Computed values

compound	system	functional	remark	result
4H-SiC	complex formed by aluminum at the silicon position and interstitial fluorine, 4H polytype, q = -1, S = 1/2, hexagonal Si site, near-C1 symmetry	r2SCAN on HSE06 geometries	this charge is never the stable one	total spin-up minus spin-down population of the Al atoms 0.04 electrons; total spin-up minus spin-down population of the C atoms 0.86 electrons; total spin-up minus spin-down population of the F atoms 0.06 electrons; total spin-up minus spin-down population of the Si atoms 0.04 electrons
Hf substituting for W in amorphous W$_{64}$B$_{20}$N$_{16}$	avg. over sites	PBEsol on r2SCAN geometries	not checked against measurements; a learned potential made the glass; some hops end in hardly any well; some hops differ from the host atom's; only 2 sites gave a value; sites were chosen for an easy hop of the host's atom	vacancy-assisted diffusion activation energy measured from the W self-diffusion value (difference of migration barriers, less the binding to the vacancy) -0.80 eV
amorphous-phase Al$_{3}$O$_{3}$N	reaction Al-N + HCl → Al-Cl + H-N of one molecule with one Al-N bond, in the product, attacked Al[2O, 2N] on a representative 1.89 Å bond, leaving N[4Al] at 95°, 105°, 127° to the bond	r2SCAN+rVV10	a learned potential made the glass; other bonds change too; the molecule falls apart with no barrier	d(Al–N) between the attacked and leaving atoms 2.74 Å; Al–Cl_mol distance at the attacked Al 2.43 Å; Cl(molecule)–H(transferred) distance 2.50 Å; N(leaving)–H(transferred) distance 1.02 Å
amorphous In-Ga-Zn-O (In:Ga:Zn = 2:3:1)	Zn atom (bonded to 4 O; to 5 O without the defect; 3.03 Å from the defect) at interstitial H (charge -1; as a hydroxyl; nearest metals In at 2.3 Å, Ga at 2.5 Å, Ga at 2.6 Å, Ga at 2.7 Å and Zn at 3.0 Å)	LAK on r2SCAN geometries	such values missed their lab check; a learned potential made the glass; metals trap two of the electrons, and in HSE06 such forms are almost never as stable as charge +1; includes a lasting rearrangement of the glass	nuclear quadrupole coupling constant C_Q of ⁶⁷Zn 25.7 MHz
monoclinic HfO$_{2}$	complex formed by carbon at the oxygen position and tantalum at the hafnium position, charge -2, spin 1/2, on the O site with 4 Hf at a mean 2.20 Å, about C1 symmetry, nucleus: Hf with 6 O at 2.06 to 2.27 Å and 1 C at 2.19 Å, 3.42 Å from the atom with the most spin	DD-PBE0 on HSE06 geometries	hardly checked against measurements for such a metal; the isotropic part lacks core polarization	isotropic hyperfine coupling constant of ¹⁷⁷Hf 11.8 MHz; ¹⁷⁷Hf anisotropic hyperfine parameter b (A∥ = a + 2b) -0.98 MHz
adsorbed CHCHCCHCCH on Rh(100)	-	rev-vdW-DF2	-	net adsorbate charge (Bader partitioning of the electron density) -0.77 e; work function change upon adsorption at one adsorbate per 1.16 nm² -0.57 eV; largest harmonic frequency of the adsorbed species 2975 cm^-1
wurtzite AlN	sodium at the aluminum position, S = 3/2 center, net charge +1, symmetry ~C3v	r2SCAN on HSE06 geometries	-	total spin-up minus spin-down population of the Al atoms -0.01 electrons; total spin-up minus spin-down population of the N atoms 2.94 electrons; total spin-up minus spin-down population of the Na atoms 0.08 electrons
AbC BcA-stacked parallel MgBr$_{2}$-on-SnSe$_{2}$ heterobilayer	atomic planes listed from the bottom, A/B/C for anions, layers strained to share one in-plane unit cell	rev-vdW-DF2 with spin-orbit coupling	not checked against measurements	valence-band maximum (VBM) at Γ vs. vacuum above the slab -5.967 eV; layer-resolved VBM weight (layer 1, numbered bottom to top) 100 %; layer-resolved VBM weight (layer 2, numbered bottom to top) 0.00 %; CBM energy at the M point referenced to the top-surface vacuum level -5.339 eV; fraction of the CBM probability density in layer 1 from the bottom 99 %; fraction of the CBM probability density in layer 2 from the bottom 1 %